DFT results

With r²SCAN, we obtain for Ti4PdAl5 (space group P4/mmm) a net magnetization of 0.00 Bohr magnetons per atom.
With r²SCAN, we obtain for ZnCo₄Mn (space group #12) a net magnetization of 1.77 Bohr magnetons per atom.
Calculations on GaCs₃F₇ (space group #127) with r²SCAN yield a net magnetization of 0.09 Bohr magnetons per atom.
With r²SCAN, we obtain for PtCr₃V₄ (space group #123) a net magnetization of 0.02 Bohr magnetons per atom.
With r²SCAN+U+rVV10, we obtain for TlSrFeCl5 (space group C2/c) a net magnetization of 0.50 Bohr magnetons per atom.
Calculations on MnPS (space group #31) with r²SCAN yield a net magnetization of 0.00 Bohr magnetons per atom.
With r²SCAN, we obtain for Al₂AuPtTi₂ (space group #187) a net magnetization of 0.28 Bohr magnetons per atom.
Calculations on NaNpTaO6 (space group P-31c) with r²SCAN+U yield a net magnetization of 0.11 Bohr magnetons per atom.
With r²SCAN+U, we obtain for Cu11Mn13O32 (space group C2/m) a net magnetization of 0.68 Bohr magnetons per atom.
With r²SCAN+U, we obtain for Ba2AgPuO6 (space group I4/m) a net magnetization of 0.00 Bohr magnetons per atom.
With r²SCAN, we obtain for Pt₂CuK₂O₆ (space group #12) a net magnetization of 0.00 Bohr magnetons per atom.
With r²SCAN, we obtain for Pt₂RhNi₃ (space group #123) a net magnetization of 0.74 Bohr magnetons per atom.
Calculations on La6IrTe2 (space group P-62m) with r²SCAN+rVV10 yield a net magnetization of 0.05 Bohr magnetons per atom.
With r²SCAN+U, we obtain for VCrMg₁₄O₁₆ (space group #123) a net magnetization of 0.00 Bohr magnetons per atom.
Calculations on ZnPdRhFe (space group #216) with r²SCAN yield a net magnetization of 1.03 Bohr magnetons per atom.
Calculations on Na₃GdP₂O₈ (space group #2) with r²SCAN yield a net magnetization of 0.50 Bohr magnetons per atom.